Q: What does HSE12 give for a 2D sheet of PtSSe (space group C2/m) (1 layer)?
A: The ionization energy is 6.57 eV.